Calculated properties

Calculations on Ca2MgGa4Al3 (P-4m2) with r2SCAN yield a permittivity at 633 nm (ε1) of 11 and a permittivity at 633 nm (ε2) of 28. With r2SCAN, we obtain for K2ZrF6 (dipotassium hexafluorozirconate) (No. 63) a formation energy of -3.7 eV/atom. With r2SCAN, we obtain for RhPt5Zn4 (P4/mmm) an interband ε2 (0.5 eV) of 84, an interband ε2 (0.75 eV) of 76, an interband ε2 (1 eV) of 34, an interband ε2 (1.25 eV) of 23, an interband ε2 (1.5 eV) of 19 and an interband ε2 (2 eV) of 19. Calculations on MnPdAs (P-62m) with r2SCAN yield a bulk modulus of 119 GPa. Calculations on Mn3C (trimanganese carbide) (No. 62) with r2SCAN yield an elastic constant (C44) of 39.3 GPa, an elastic constant (C55) of 119 GPa and an elastic constant (C66) of 107 GPa. With r2SCAN, we obtain for SrAu8Al4 (I4/mmm) an absorption of a small sphere in water (400 to 700 nm) of 20 μm²/μm³ and an absorption of a small sphere in water (700 to 1350 nm) of 3.0 μm²/μm³. Calculations on DyMg (Pm-3m) with r2SCAN yield an absorption of a small sphere in water (400 to 700 nm) of 18 μm²/μm³ and an absorption of a small sphere in water (700 to 1350 nm) of 5.6 μm²/μm³. With r2SCAN, we obtain for Ca3Al2Ge4 (C2/m) a colour CIELAB (L*) of 70, a colour CIELAB (a*) of 3, a colour CIELAB (b*) of -4 and a colour CIELAB (C*) of 5.